Calculated properties

Ca4 Sc1 Sn3 in I4/mcm by DFT (r2SCAN) → colour parameter L* 75, a* -3, b* 2, CIELAB chroma C* 4
Ca1 Ga1 Rh1 Sr1 in R3m by r2SCAN+rVV10 → colour parameter L* 77, a* 2, b* -1, CIELAB chroma C* 2
Ge2 Ni2 U1 in I4/mmm by DFT (r2SCAN) → colour parameter L* 73, a* 3, b* 10, CIELAB chroma C* 10
As2 Rh4 Sr1 in P42/mnm by DFT (r2SCAN) → colour parameter L* 84, a* -2, b* 6, CIELAB chroma C* 7
ZrNiBi in F-43m by DFT (r2SCAN) → colour parameter L* 74, a* -4, b* -1, CIELAB chroma C* 4
Ca5 Pd4 Rh1 in P4/mmm by DFT (r2SCAN) → colour parameter L* 84, a* -1, b* 12, CIELAB chroma C* 12
As2 Ti1 in I4/mcm by DFT (r2SCAN) → colour parameter L* 78, a* -1, b* 6, CIELAB chroma C* 6
BaIn2Bi in Cmcm by r2SCAN+rVV10 → colour parameter L* 76, a* -3, b* -4, CIELAB chroma C* 5
Fr1 Pb1 Sb1 in C2/m by r2SCAN+rVV10 → colour parameter L* 67, a* 0.00, b* -3, CIELAB chroma C* 3
Ca4BiSbN in I4mm by r2SCAN+rVV10 → colour parameter L* 48, a* -4, b* -17, CIELAB chroma C* 17
Al1 Pd5 Sc1 in P4/mmm by DFT (r2SCAN) → colour parameter L* 80, a* -3, b* -2, CIELAB chroma C* 4
Ir5 La1 Si2 in Immm by DFT (r2SCAN) → colour parameter L* 78, a* 0.00, b* 3, CIELAB chroma C* 3
Cu3 Sr3 Zn8 in Immm by DFT (r2SCAN) → colour parameter L* 84, a* -2, b* 6, CIELAB chroma C* 6
ZrCu in Pm-3m by DFT (r2SCAN) → colour parameter L* 75, a* -1, b* 8, CIELAB chroma C* 8
Ba2IrGa6 in P-3m1 by DFT (r2SCAN) → colour parameter L* 81, a* -3, b* 8, CIELAB chroma C* 9
La2 Rh3 Sb4 Sc1 in P-4m2 by DFT (r2SCAN) → colour parameter L* 72, a* -2, b* 2, CIELAB chroma C* 3
Mo4ZnGeC2 in P-6m2 by DFT (r2SCAN) → colour parameter L* 78, a* 0.00, b* 2, CIELAB chroma C* 2
Al3 Ta1 in Pmmn by DFT (r2SCAN) → colour parameter L* 79, a* 0.00, b* -1, CIELAB chroma C* 1
Sb4 Sc5 Te1 in I4/m by r2SCAN+rVV10 → colour parameter L* 71, a* -1, b* 0.00, CIELAB chroma C* 1
Ge1 La5 Se4 in I4/m by r2SCAN+rVV10 → colour parameter L* 57, a* 1, b* 2, CIELAB chroma C* 2
Al2 C2 Nb1 Zr3 in P3m1 by DFT (r2SCAN) → colour parameter L* 72, a* 2, b* -2, CIELAB chroma C* 3
Fe2 V1 Y1 in P4/mmm by DFT (r2SCAN) → colour parameter L* 80, a* 2, b* 2, CIELAB chroma C* 3
Al3 Er1 in R-3m by DFT (r2SCAN) → colour parameter L* 83, a* 1, b* 0.00, CIELAB chroma C* 1
Ti2Fe2Co2InAl in P-4m2 by DFT (r2SCAN) → colour parameter L* 75, a* -1, b* -5, CIELAB chroma C* 5